formula  symmetry  system  theory  remark  result
Nb3AsP2  Cm, No. 8  C on the As site (C(As)) (site 1 of 2), 16.7% C substitution  PBEsol  -  DOS within ~0.4 eV of EF 0.296 states/eV per atom
MgY2C2 (magnesium yttrium carbide)  P-6m2, No. 187  In on the Mg site (In(Mg)), site fraction 1/7  PBEsol  doubtful: the average over energy may be far from the value at the Fermi level itself, and can even change the other way  DOS within ~0.4 eV of EF 0.260 states/eV per atom
Ge2SbGaTe5  P3m1, No. 156  -  vdW-DF2  -  DOS within ~0.4 eV of EF 0.332 states/eV per atom
TiTaAl6  P4/mmm  -  WC  -  DOS within ~0.4 eV of EF 0.314 states/eV per atom
ordered Si0.5Sn0.5  P3m1, No. 156  P on the Sn site (P(Sn)) (next to 4 Sn), site fraction 1/12  PBEsol  -  DOS within ~0.4 eV of EF 0.205 states/eV per atom
HfCo2  Fd-3m  Fe substituting for Co, 1 in 16  PBEsol  doubtful  DOS within ~0.4 eV of EF 1.283 states/eV per atom; spin polarization near the Fermi level -9.69 %; total spin magnetic moment of the cell 3.844 μ_B; maximum site-projected spin moment 1.397 μ_B
Ba2TiTaO6 (barium titanium tantalum oxide)  P4/mmm, No. 123  neutral Ti self-interstitial (Ti(i)), supercell size: 30 atoms  PBE  -  DOS within ~0.4 eV of EF 0.303 states/eV per atom
HgMnO3 (mercury manganese oxide)  Pm-3m, No. 221  -  r2SCAN  doubtful  DOS within ~0.4 eV of EF 0.161 states/eV per atom; spin polarization near the Fermi level 19.26 %
PdTa2S3Se3  -  freestanding sheet  PBE  -  DOS within ~0.4 eV of EF 0.176 states/eV per atom
TiNiSi  P4/nmm  -  PBE  -  DOS within ~0.4 eV of EF 0.640 states/eV per atom
WMo3N4  P-6m2  neutral Mo-on-W antisite, 32-atom cell  PBE  -  DOS within ~0.4 eV of EF 0.433 states/eV per atom
Ta3NbV2AsP5  Cm  -  PBE  -  DOS within ~0.4 eV of EF 0.309 states/eV per atom
B2 MgSc  Pm-3m, No. 221  -  LDA  -  DOS within ~0.4 eV of EF 1.157 states/eV per atom
SnGeSi  P-3m1, No. 164  P on the Si site (P(Si)), site fraction 1/8  PBEsol  -  DOS within ~0.4 eV of EF 0.155 states/eV per atom
ZrN (zirconium nitride)  I4/mmm, No. 139  C on the N site (C(N)), -0.75% equibiaxial strain parallel to (001), C doping level 6.25%  LDA  -  DOS within ~0.4 eV of EF 0.311 states/eV per atom
pyrite-type NiS2  -  -  revTPSS  -  DOS within ~0.4 eV of EF 0.720 states/eV per atom
intermetallic Cu2SnBi  P-6m2, No. 187  -  PBE  doubtful  DOS within ~0.4 eV of EF 0.391 states/eV per atom
AuCuSn2  P3m1  -  PBEsol  -  DOS within ~0.4 eV of EF 0.338 states/eV per atom
GeSi3C3Sn  P3m1, No. 156  -  LDA  -  DOS within ~0.4 eV of EF 0.153 states/eV per atom
intermetallic Mg2AgAu  P4/mmm, No. 123  -  PBEsol  -  DOS within ~0.4 eV of EF 0.287 states/eV per atom
HfNbN2 (hafnium niobium nitride)  Pmma, No. 51  -  LDA  -  DOS within ~0.4 eV of EF 0.404 states/eV per atom
Fe3Ge  Pm-3m  neutral Ge vacancy, 32-atom cell  PBEsol  -  DOS within ~0.4 eV of EF 0.782 states/eV per atom; spin polarization near the Fermi level -39.85 %; total spin magnetic moment of the cell 53.22 μ_B; maximum site-projected spin moment 2.284 μ_B
4H-Ag  P63/mmc, No. 194  In substitutional (In(Ag)) (site 1 of 2), site fraction 1/36  PBE  doubtful  DOS within ~0.4 eV of EF 0.227 states/eV per atom
NbW3Se8 (niobium tungsten selenide)  Pmm2, No. 25  -  r2SCAN+rVV10  -  DOS within ~0.4 eV of EF 0.267 states/eV per atom